{"compound": "Nb(110) (Im-3m)/MgTe(10-10) (P6_3mc) stack", "method": "r2SCAN+rVV10 with HSE06 band edges", "remark": "this method failed a lab check: a barrier's change between two metals on one substrate", "n-type Schottky barrier height [eV]": 1.34, "p-type Schottky barrier height [eV]": 1.77}
{"compound": "LaZn(100) (Pm-3m)/GeSe(100) (Pnma) stack, lattice match 3", "method": "r2SCAN+rVV10 with HSE06 band edges", "remark": "this method failed a lab check: a barrier's change between two metals on one substrate", "n-type Schottky barrier height [eV]": 0.218, "p-type Schottky barrier height [eV]": 1.11}